Calculated properties

ωB97M-V/SMD//B3LYP-D4 predicts that the aqueous cleavage of the Ga-O bond of Ga(OH)2(H2O)-OIn(OH)2(H2O) (a cluster model of an oxide of In, Ga, Zn or Sn, such as IGZO or ITO) by HF2⁻ (pathway with the entering group first bound to the metal, at 1 M etchant with 3 more explicit waters) (remark: this method missed its lab check; no saddle was found, so a constrained structure stands in for it; includes the metal's uptake of water; the metal may hold too few waters; forms with a further bridge, which can be much lower, were left out) has a Gibbs energy of the third transition state relative to the separated reactants (Ga-O breaks, 25 °C) of -35.0 kJ/mol.
r2SCAN-D4/SMD//B3LYP-D4 gives the aqueous cleavage of the Sn-O bond of Sn(OH)3-OZn(OH)(H2O)2 (a cluster model of an oxide of In, Ga, Zn or Sn, such as IGZO or ITO) by HF with H3O⁺ (3 more waters included explicitly, 1 mol dm⁻³ etchant with its components already associated, metal first takes up the new ligand) (remark: this method missed its lab check; in ωB97M-V/SMD it lies below a neighboring minimum, so is no barrier from that side; includes the metal's uptake of water; the metal may hold too few waters; forms with a further bridge, which can be much lower, were left out) a Gibbs energy of the third transition state relative to the separated reactants (Sn-O breaks, 25 °C) of -147.3 kJ/mol.
LC-ωPBE-D3(BJ)/SMD//B3LYP-D4 predicts that the reaction of H3PO4 with GeF3–OSiH3 (model compound for oxidized SiGe) that cleaves the Ge–O linkage in aqueous solution (1 M etchant, 3 more waters treated explicitly, associative channel) (remark: this method missed its lab check; in ωB97M-V/SMD it lies below a neighboring minimum, so is no barrier from that side) has a Gibbs energy of the third transition state relative to the separated reactants (H transfer, 25 °C) of -42.9 kJ/mol.
ωB97M-V/C-PCM//B3LYP-D4 predicts that the aqueous cleavage of the Si-Sn bond of SiH3-SnH3 (a cluster model of SiGeSn) by HF2⁻ (3 further explicit waters, etchant at 1 mol/L, associative path) (remark: this method missed its lab check; in ωB97M-V/SMD it lies below a neighboring minimum, so is no barrier from that side) has a Gibbs energy of the third transition state relative to the separated reactants (Si-F forms and H transfer, 25 °C) of 35.6 kJ/mol.
LC-ωPBE-D3(BJ)/SMD//B3LYP-D4 predicts that Ge-Ge scission by H2O(l) (Ge model cluster: GeH(GeH3)F-GeH3) (neat H₂O, associative path, 3 added explicit H₂O) (remark: this method missed its lab check; in ωB97M-V/SMD it lies below a neighboring minimum, so is no barrier from that side) has a Gibbs energy of the third transition state relative to the separated reactants (H transfer, 25 °C) of 141.8 kJ/mol.
r2SCAN-D4/SMD//B3LYP-D4 gives the aqueous cleavage of the Si-O bond of SiF3-OAs(OH)2 (a cluster model of arsenic-doped oxide) by H3PO4 (3 further explicit waters, etchant at 1 mol/L, associative path) (remark: this method missed its lab check; in ωB97M-V/SMD it lies below a neighboring minimum, so is no barrier from that side; a structure keeps a stray imaginary mode) a Gibbs energy of the third transition state relative to the separated reactants (H transfer, 25 °C) of 12.5 kJ/mol.
PBE0-D3(BJ)/SMD//B3LYP-D4 gives aqueous-phase Si–Ge bond scission by HF + H3O⁺ in the SiGe model cluster Si(GeH3)(OH)2-GeH3 (3 more waters included explicitly, 1 mol dm⁻³ etchant with its components already associated, proceeds associatively) (remark: this method missed its lab check; in ωB97M-V/SMD it lies below a neighboring minimum, so is no barrier from that side) a Gibbs energy of the third transition state relative to the separated reactants (2 H transfers, 25 °C) of 58.3 kJ/mol.
PBE0-D3(BJ)/SMD//B3LYP-D4 predicts that the wet chemical oxidation of the Ge-S bond in GeS2 (cluster model GeH2(OH)-SGeH3) by aqueous H2O2 (multistep oxidation in 1 M etchant with 3 extra explicit solvent waters) (remark: this method missed its lab check; no saddle was found, so a constrained structure stands in for it) has a Gibbs energy of the third transition state relative to the separated reactants (Ge-O forms, 25 °C) of -100.8 kJ/mol.
PBE0-D3(BJ)/SMD//B3LYP-D4 gives the breaking of the Si-N bond by H2PO4⁻(aq) in SiN_x modeled as the cluster Si(NH2)2F-NHSiH3 (1 M etchant, 3 more waters treated explicitly, associative channel) (remark: this method missed its lab check; no saddle was found, so a constrained structure stands in for it) a Gibbs energy of the third transition state relative to the separated reactants (Si-N breaks, 25 °C) of 17.0 kJ/mol.
LC-ωPBE-D3(BJ)/SMD//B3LYP-D4 predicts that Si-O cleavage by aqueous HF/HCl in a Si(OSiH3)2F-OSiH3 cluster representing SiO2 (3 more waters included explicitly, 1 mol dm⁻³ etchant with its components already associated, proceeds associatively) (remark: this method missed its lab check; in ωB97M-V/SMD it lies below a neighboring minimum, so is no barrier from that side) has a Gibbs energy of the third transition state relative to the separated reactants (Si-O breaks, 25 °C) of 51.4 kJ/mol.
LC-ωPBE-D3(BJ)/SMD//B3LYP-D4 predicts that the aqueous cleavage of the Ge-O bond of Ge(OH)2F-OSiH3 (a cluster model of SiGe's oxide) by HF (3 further explicit waters, etchant at 1 mol/L, associative path) (remark: this method missed its lab check; in ωB97M-V/SMD it lies below a neighboring minimum, so is no barrier from that side) has a Gibbs energy of the third transition state relative to the separated reactants (2 H transfers, 25 °C) of 30.1 kJ/mol and a Gibbs energy of the fourth transition state relative to the separated reactants (H transfer, 25 °C) of 28.5 kJ/mol.
ωB97M-V/C-PCM//B3LYP-D4 gives the B-O bond-breaking step in the etching of borosilicate glass by aqueous HF + H3O⁺ (cluster model B(OH)F-OSi(OH)3) (3 more waters included explicitly, 1 mol dm⁻³ etchant with its components already associated, proceeds associatively) (remark: this method missed its lab check; no saddle was found, so a constrained structure stands in for it) a Gibbs energy of the third transition state relative to the separated reactants (B-O breaks, 25 °C) of 36.1 kJ/mol.
ωB97M-V/C-PCM//B3LYP-D4 predicts that H2O2-induced Ge–Ge bond oxidation in a GeF3-GeH3 cluster modeling elemental Ge under aqueous conditions (multistep oxidation in 1 M etchant with 3 extra explicit solvent waters) (remark: this method missed its lab check; no saddle was found, so a constrained structure stands in for it) has a Gibbs energy of the third transition state relative to the separated reactants (Ge-O breaks and H transfer, 25 °C) of 53.1 kJ/mol.
r2SCAN-D4/SMD//B3LYP-D4 gives the oxidation of the Ge–Si bond in Ge(OSiH3)3-SiH3 (a cluster model of SiGe beneath its native oxide) by HO2⁻ in aqueous solution (multistep oxidation in 1 M etchant with 3 extra explicit solvent waters) (remark: this method missed its lab check; in ωB97M-V/SMD it lies below a neighboring minimum, so is no barrier from that side) a Gibbs energy of the third transition state relative to the separated reactants (Ge-Si breaks, 25 °C) of -16.7 kJ/mol.
PBE0-D3(BJ)/SMD//B3LYP-D4 gives the aqueous Ti(OH)2F-OTi(OH)3 + H2O2 reaction (Ti–O cleaved, etchant O–O bond preserved, TiO2 cluster model) (pathway with the entering group first bound to the metal, at 1 M etchant with 3 more explicit waters) (remark: this method missed its lab check; in ωB97M-V/SMD it lies below a neighboring minimum, so is no barrier from that side; includes the metal's uptake of water; the metal may hold too few waters; forms with a further bridge, which can be much lower, were left out) a Gibbs energy of the third transition state relative to the separated reactants (Ti-O forms and 2 H transfers, 25 °C) of -16.7 kJ/mol.
r2SCAN-D4/SMD//B3LYP-D4 predicts that the aqueous cleavage of the Si-N bond of Si(NH2)2-NH in the ring Si(NH2)2NH(SiH2NH)2 (a cluster model of silicon nitride) by water (neat H₂O, associative path, 3 added explicit H₂O) (remark: this method missed its lab check; in ωB97M-V/SMD it lies below a neighboring minimum, so is no barrier from that side) has a Gibbs energy of the third transition state relative to the separated reactants (Si-N breaks and H transfer, 25 °C) of 15.0 kJ/mol.
PBE0-D3(BJ)/SMD//B3LYP-D4 predicts that the aqueous cleavage of the Sn-O bond of Sn(CH3)(OH)2-OSn(OH)2CH3 (a cluster model of a tin-oxo resist) by HO2⁻ (keeping its O-O bond) (pathway with the entering group first bound to the metal, at 1 M etchant with 3 more explicit waters) (remark: this method missed its lab check; no saddle was found, so a constrained structure stands in for it; includes the metal's uptake of water; the metal may hold too few waters; forms with a further bridge, which can be much lower, were left out) has a Gibbs energy of the third transition state relative to the separated reactants (Sn-O breaks, 25 °C) of -7.0 kJ/mol.
LC-ωPBE-D3(BJ)/SMD//B3LYP-D4 predicts that the aqueous cleavage of the Si-O bond of Si(C3H7)(OH)2-OSiH3 (a cluster model of a low-k film or a silane's monolayer) by HF with H3O⁺ (3 more waters included explicitly, 1 mol dm⁻³ etchant with its components already associated, proceeds associatively) (remark: this method missed its lab check; in ωB97M-V/SMD it lies below a neighboring minimum, so is no barrier from that side) has a Gibbs energy of the third transition state relative to the separated reactants (Si-O breaks, 25 °C) of 55.0 kJ/mol.
ωB97M-V/SMD//B3LYP-D4 predicts that the reaction of the OH⁻ ion with SiH(GeH3)2-H (a cluster model of SiGe) in water that breaks the Si-H bond (1 M etchant, 3 more waters treated explicitly, associative channel) (remark: this method missed its lab check; in ωB97M-V/SMD it lies below a neighboring minimum, so is no barrier from that side) has a Gibbs energy of the third transition state relative to the separated reactants (H transfer, 25 °C) of 57.8 kJ/mol.
r2SCAN-D4/SMD//B3LYP-D4 predicts that Si-O bond breaking by acid hydrolysis (H3O⁺, aqueous) in the Si(OSiH3)F2-OSiH3 cluster model of SiO2 (1 M etchant, 3 more waters treated explicitly, associative channel) (remark: this method missed its lab check; probably too high, as the hydronium must stay beside the bond) has a Gibbs energy of the third transition state relative to the separated reactants (H transfer, 25 °C) of 71.6 kJ/mol, a Gibbs energy of the fourth intermediate relative to the separated reactants (adduct, 25 °C) of 71.0 kJ/mol, a Gibbs energy of the fifth intermediate relative to the separated reactants (adduct, 25 °C) of 69.0 kJ/mol, a Gibbs energy of the fourth transition state relative to the separated reactants (Si-O breaks, 25 °C) of 75.4 kJ/mol and a Gibbs energy of the product complex relative to the separated reactants (25 °C) of 51.9 kJ/mol.
LC-ωPBE-D3(BJ)/SMD//B3LYP-D4 gives aqueous Si–N hydrolysis of the Si(NHSiH3)(NH2)2-NH2 cluster model of SiN_x with water as the attacking species (neat H₂O, associative path, 3 added explicit H₂O) (remark: this method missed its lab check; in ωB97M-V/SMD it lies below a neighboring minimum, so is no barrier from that side) a Gibbs energy of the third transition state relative to the separated reactants (H transfer, 25 °C) of -4.2 kJ/mol.
PBE0-D3(BJ)/SMD//B3LYP-D4 predicts that Si-C bond breaking by acid hydrolysis (H3O⁺, aqueous) in the SiF3-CH3 cluster model of a low-dielectric-constant organosilicate (1 M etchant, 3 more waters treated explicitly, associative channel) (remark: this method missed its lab check; in ωB97M-V/SMD it lies below a neighboring minimum, so is no barrier from that side; probably too high, as the hydronium must stay beside the bond) has a Gibbs energy of the third transition state relative to the separated reactants (Si-O breaks, 25 °C) of 103.3 kJ/mol.
PBE0-D3(BJ)/SMD//B3LYP-D4 gives the aqueous cleavage of the Ge-Si bond of GeH2(OH)-SiH3 (a cluster model of SiGe) by F⁻ (3 further explicit waters, etchant at 1 mol/L, associative path) (remark: this method missed its lab check; no saddle was found, so a constrained structure stands in for it; in ωB97M-V/SMD it lies below a neighboring minimum, so is no barrier from that side) a Gibbs energy of the third transition state relative to the separated reactants (Ge-O forms, 25 °C) of 130.3 kJ/mol.
ωB97M-V/C-PCM//B3LYP-D4 predicts that the Si-Si bond-breaking attack of HF2⁻(aq) on the SiH2F-SiH3 cluster model of silicon (1 M etchant, 3 more waters treated explicitly, associative channel) (remark: this method missed its lab check; in ωB97M-V/SMD it lies below a neighboring minimum, so is no barrier from that side) has a Gibbs energy of the third transition state relative to the separated reactants (Si-F forms and H transfer, 25 °C) of 58.6 kJ/mol and a Gibbs energy of the fourth transition state relative to the separated reactants (2 H transfers, 25 °C) of 41.2 kJ/mol.
ωB97M-V/SMD//B3LYP-D4 predicts that the aqueous cleavage of the Si-O bond of SiF3-OSO2OH (a cluster model of SiO2 in sulfuric acid) by F⁻ (1 M etchant, 3 more waters treated explicitly, associative channel) (remark: this method missed its lab check; in ωB97M-V/SMD it lies below a neighboring minimum, so is no barrier from that side) has a Gibbs energy of the third transition state relative to the separated reactants (2 H transfers, 25 °C) of -110.4 kJ/mol.
ωB97M-V/SMD//B3LYP-D4 gives the aqueous cleavage of the Si-N bond of Si(SiH3)2(NH2)-NHSiH3 (a cluster model of silicon-rich nitride) by acid hydrolysis with H3O⁺ (1 M etchant, 3 more waters treated explicitly, associative channel) (remark: this method missed its lab check; no saddle was found, so a constrained structure stands in for it) a Gibbs energy of the third transition state relative to the separated reactants (Si-N breaks, 25 °C) of -15.8 kJ/mol.
ωB97M-V/C-PCM//B3LYP-D4 gives the wet chemical oxidation of the Ga-P bond in GaP (cluster model Ga(OH)2(H2O)-PH2) by aqueous H2O2 (multistep oxidation in 1 M etchant with 3 extra explicit solvent waters) (remark: this method missed its lab check; in ωB97M-V/SMD it lies below a neighboring minimum, so is no barrier from that side; includes the metal's uptake of water; the metal may hold too few waters) a Gibbs energy of the third transition state relative to the separated reactants (Ga-P breaks, 25 °C) of -326.6 kJ/mol.
ωB97M-V/C-PCM//B3LYP-D4 gives the aqueous cleavage of the Si-O bond of Si(OH)2F-OSiH3 (a cluster model of SiO2) by water (helped by acetic acid) (1 M etchant, 3 more waters treated explicitly, associative channel) (remark: this method missed its lab check; in ωB97M-V/SMD it lies below a neighboring minimum, so is no barrier from that side) a Gibbs energy of the third transition state relative to the separated reactants (H transfer, 25 °C) of 58.0 kJ/mol.
LC-ωPBE-D3(BJ)/SMD//B3LYP-D4 gives the reaction of HF with GeF3–OSiH3 (model compound for oxidized SiGe) that cleaves the Ge–O linkage in aqueous solution (1 M etchant, 3 more waters treated explicitly, associative channel) (remark: this method missed its lab check; in ωB97M-V/SMD it lies below a neighboring minimum, so is no barrier from that side) a Gibbs energy of the third transition state relative to the separated reactants (H transfer, 25 °C) of -45.7 kJ/mol and a Gibbs energy of the fourth transition state relative to the separated reactants (H transfer, 25 °C) of -29.4 kJ/mol.
PBE0-D3(BJ)/SMD//B3LYP-D4 predicts that HF-induced splitting of Si(OSiH3)F2-OSiH3 (SiO2 model cluster) at its Si–O bond under aqueous conditions (1 M etchant, 4 more waters treated explicitly, associative channel) (remark: this method missed its lab check; in ωB97M-V/SMD it lies below a neighboring minimum, so is no barrier from that side) has a Gibbs energy of the third transition state relative to the separated reactants (H transfer, 25 °C) of 46.3 kJ/mol.
LC-ωPBE-D3(BJ)/SMD//B3LYP-D4 gives the aqueous cleavage of the B-N bond of B(NH2)(OH)-NHB(NH2)2 (a cluster model of boron nitride) by HF2⁻ (1 M etchant, 3 more waters treated explicitly, associative channel) (remark: this method missed its lab check; in ωB97M-V/SMD it lies below a neighboring minimum, so is no barrier from that side) a Gibbs energy of the third transition state relative to the separated reactants (H transfer, 25 °C) of 34.9 kJ/mol.
LC-ωPBE-D3(BJ)/SMD//B3LYP-D4 predicts that the aqueous cleavage of the Si-O bond of Si(OSiH3)(OH)2-OSiH3 (a cluster model of SiO2) by HF (1 further explicit water, etchant at 1 mol/L, associative path) (remark: this method missed its lab check; in ωB97M-V/SMD it lies below a neighboring minimum, so is no barrier from that side) has a Gibbs energy of the third transition state relative to the separated reactants (Si-O breaks, 25 °C) of 42.6 kJ/mol.